DFT results

Task: estimate the r²SCAN+rVV10 result for the band of the bend of SiH bonded to B, C and two Si (the higher in wavenumber of 2 such; one mode per cell) at the reacting site after the step BH3(g) → BH2* + H* (at the two atoms of one dimer (bare Si and bare C)) on clean 2×1-reconstructed Si(001) surface (2.4 nm² cell) (remark: the product may have lower forms).
Answer: wave number (harmonic) 672 cm-1

Q: What does HSE06 ΔSCF on r²SCAN+rVV10 geometries give for a Si atom (bonded to 3 Cl and Si, and to O of the surface) of intact adsorbed Si2Cl6 on bare (-111) surface of monoclinic HfO2 (coverage 0.76 per nm²) (remark: its lab check passed, but had no case like this; at best metastable, as a reacted form is lower)?
A: The Si 2p3/2 BE (vs. E_vac of the adsorbate-free surface, one-point calibration to experiment) is 107.66 eV.

Q: What does HSE06 give for an O atom (bonded to 1 Ga at 1.83 Å and 2 Zn at 1.91 to 1.97 Å; 4.8 Å from the defect's centre; 1.4 Å into the amorphous InGaZnO4 from the interface) at an O vacancy (charge 0; 2.4 Å into the amorphous InGaZnO4 from the interface) in a stack of a-HfO2-coated a-InGaZnO4 (remark: one small model of the interface; includes a wider rearrangement of the stack; atoms move off their sites)?
A: The ground-state intrinsic atomic orbital (IAO) charge on the oxygen atom is -1.10 e.

Q: What does PBEsol on r²SCAN geometries give for vacancy-mediated migration of magnesium in ZrSi2 (space group Cmcm, #63) (on Si's site, paired with a vacancy of Si, axes c < a < b, rich limits set by the pure elements or spontaneous vacancies, ignoring other compounds) (remark: the same calculation in r2SCAN missed its lab check; diffusion in real samples may be far faster)?
A: The Zr-rich activation energy for diffusion via equilibrium vacancies is 1.24 eV and the Si-rich activation energy for diffusion via equilibrium vacancies is 2.38 eV.

Q: What does r²SCAN ΔSCF on r²SCAN+rVV10 geometries give for a surface O atom (bonded to H and Si, and to In of the adsorbate; donating an H bond to O; 0.1 Å below the adsorbate-free surface's top heavy atom) beside intact adsorbed InBr3 on hydroxylated α-cristobalite SiO2(101) (single silanols, 4.9 OH/nm²) (coverage 0.61 per nm²) (remark: its lab check passed, but had no case like this)?
A: The O 1s BE (vs. E_vac of the adsorbate-free surface, one-point calibration to experiment) is 539.29 eV, the O 1s core-level shift with respect to the substrate line is 1.31 eV, the initial-state part of BE(O 1s) − BE(substrate O 1s) is 1.36 eV and the final-state contribution to the O 1s core-level shift relative to the substrate peak is -0.05 eV.

Task: estimate the HSE06 result for a gold-for-aluminum substitution (AuAl) in AlN (net spin 1 μB at charge -1 and 0 μB at charge -2).
Answer: E(-/2-) - E_VBM 2.74 eV and E_CBM - E(-/2-) 2.85 eV

Task: estimate the RPBE on rescaled r²SCAN geometries result for the substitutional-interstitial Ru-O pair (Ru on the Rh site) in Rh (space group Fm-3m, #225) (108-site supercell) (remark: not checked against measurements; only an order of magnitude, with no vibrational entropy).
Answer: equilibrium log₁₀[c_pair/(c1 c2)] in dilute solution at 100 °C (c1 and c2 for unpaired atoms, all concentrations per host atom) 2.5 and equilibrium log₁₀[c_pair/(c1 c2)] in dilute solution at 400 °C (c1 and c2 for unpaired atoms, all concentrations per host atom) 1.8

Task: estimate the optB88-vdW//rev-vdW-DF2 result for Ni(CH2CHCH2)2 on Ni/Si-terminated NiSi(111) with 1.7 preadsorbed CH2CHCH2 per nm² (1.16 nm² cell) (remark: the same calculation in rev-vdW-DF2 missed its lab check on clean surfaces; the layer rearranges into a higher form than its reference, and a lower one may exist; it binds differently on the clean surface).
Answer: change in adsorbate binding energy from the clean surface (positive = weakened, negative = strengthened) 1.09 eV